Calculated properties

compound & system & theory & remark & lg θ$_{eq}$ for molecular adsorption at 250 °C, with no reactions considered \\
\hline
amorphous SiO$_2$ surface with an OH density of 4.1 nm⁻² & bis(ethylcyclopentadienyl)ruthenium adsorbed on a full inhibitor layer of (dimethylamino)trimethylsilane (bound by SiMe3(NMe2) + H* → SiC3H9* + C2H7N; 2.8 per nm²), surface cell area 1.45 nm², p = 10 Pa & transition-state theory on optB88-vdW//r2SCAN+rVV10 & not checked against measurements; one patch of a glass that a learned potential made; the slab has a lower form; with estimated vibrations & -6.8 \\